Calculations on the polar Pca2₁ phase of HfO₂ with 3.12 cat.% La and H on 1.56% of anion sites (stress-free, one quasi-random Hf31LaO63H cell, single domain, axis 1 the long one and 3 along the polarization as counted from fluorite) with DFT-LDA (remark: not checked against measurements) yield an e33 piezoelectric coefficient of -1.49 C/m2, an e31 piezoelectric coefficient of -1.29 C/m2, an e32 piezoelectric coefficient of -1.35 C/m2, an e15 piezoelectric coefficient of -0.17 C/m2 and an e24 piezoelectric coefficient of 0.67 C/m2.
Calculations on Pca2₁ ZrO₂:C (3.12% anion-site substitution, 3.12% of O sites vacant for charge compensation) (stress-free, Zr32C2O60 cell, single domain, axis 1 the long one and 3 along the polarization as counted from fluorite) with DFT (PBEsol) (remark: not checked against measurements) yield an e33 piezoelectric coefficient of -0.78 C/m2, an e31 piezoelectric coefficient of -0.62 C/m2, an e32 piezoelectric coefficient of -1.17 C/m2, an e15 piezoelectric coefficient of -0.03 C/m2 and an e24 piezoelectric coefficient of 0.96 C/m2.